initially bare NbN(100), after adsorbing 10.3 H per nm², reaction H(g) → H(surface), 0.78 nm² cell
functional: RPBE//r2SCAN+rVV10
remark: not checked against measurements; a rebuilt layer, which a real surface needn't reach
mean reaction energy (from zero up to this coverage): -2.26 eV

initially bare Rh(111), after adsorbing 16.1 Cl per nm², reaction 1/2 Cl2(g) → Cl(surface), 0.75 nm² cell
functional: r2SCAN+rVV10
remark: this method missed its lab check; a rebuilt layer, which a real surface needn't reach; r2SCAN+rVV10's magnetism here may be an artefact
mean reaction energy (from zero up to this coverage): -1.40 eV
mean reaction energy (from 12.1 per nm² up to this coverage): -0.80 eV

hydroxylated α-Al2O3(1-102), with 4.1 terminal OH and 4.1 bridging OH per nm², after replacing 8.2 OH per nm² by Cl, reaction OH(surface) + 1/2 Cl2(g) → Cl(surface) + 1/2 O2(g) + 1/2 H2(g), 1.22 nm² cell
functional: r2SCAN+rVV10
remark: not checked against measurements; a rebuilt layer, which a real surface needn't reach; the starting surface has a lower form
mean reaction energy (from zero up to this coverage): 1.83 eV

chlorine-modified α-quartz SiO2(0001), obtained from the bare siloxane-terminated surface by replacing 4.9 O/nm² with 2 Cl apiece, reaction O(surface) + Cl2(g) → 2 Cl(surface) + 1/2 O2(g), 1.44 nm² cell
functional: r2SCAN+rVV10
remark: not checked against measurements; a rebuilt layer, which a real surface needn't reach
mean reaction energy (from zero up to this coverage): 0.27 eV